Calculated properties

PET-OMat-S (machine-learned potential) predicts that the (001) Au₄Ti surface in No. 87 (4.0 Å film) has a surface energy γ of 1.24 J/m2. GGA-PBEsol gives the (010) GeSn₂N₄ surface in No. 11 (6.6 Å film) a surface energy γ of 1.64 J/m2. PET-OMat-S (machine-learned potential) gives the (101̄0) hexagonal close-packed Pd surface (4.8 Å film) a surface energy γ of 1.30 J/m2. In experiments on Pd (fcc, Fm-3m), the mean surface energy is 2.1 J/m². MACE-MPA-0 (machine-learned potential) predicts that the (101̄1) ilmenite-type NbNaO₃ surface (17.9 Å film) has a surface energy γ of 0.61 J/m2.